DFT results

| Crystal | Symmetry | Case | measured | Theory | Result |
|---|---|---|---|---|---|
| SrCd2Si2 | I4/mmm | compare: mixture | - | DFT (LDA) | V0 (LDA) 21.05 Å^3/atom; LDA formation energy -0.277 eV atom⁻¹ |
| RbKNb2O6 | R3m | - | - | r2SCANh | volume 13.2 Å^3/atom |
| Br1 Ti2 | R-3m, no. 166 | - | - | HSE06+D3 | maximum atomic magnetic moment μ_max 1.25 μB; magnetic polarization J 0.23 T; energy by which FM order is favored over the best competing order 1 meV per magnetic atom |
| CsLuO2 | P63/mmc | - | - | hybrid DFT (HSE06) | computed Eg 4.00 eV |
| Br2 Ni2 Te1 | R3m, no. 160 | - | - | DFT (r2SCAN) | volume 23.1 Å^3/atom |
| Ba1 Mg2 O8 V2 | R-3, no. 148 | - | - | r2SCAN+rVV10 | modulus of rigidity 51.1 GPa; Young's modulus E 126 GPa |
| Au2 Lu1 Th1 | Amm2, no. 38 | - | - | DFT (r2SCAN) | volume 24.5 Å^3/atom |
| F6 Mg1 Zr1 | P4₂/m, no. 84 | - | - | r2SCAN+rVV10 | computed Eg 6.93 eV |
| As2 O3 | P2₁2₁2, no. 18 | - | As4O6 (monoclinic, P21/c): formation enthalpy = -1309.6 kJ/mol (298 K) | r2SCAN+D4 | ΔHf -1.25 eV atom⁻¹ |
| Bi3 Cl4 Gd1 O4 | Pmm2, no. 25 | - | - | r2SCAN+D3 | volume 18.3 Å^3/atom |
| F1 O1 V1 | P-6m2, no. 187 | - | - | DFT (PBE) | volume 12.2 Å^3/atom |
| TlSnAs2 | P3m1 | - | - | DFT (r2SCAN) | total magnetic moment per atom 0.00 Bohr magnetons per atom |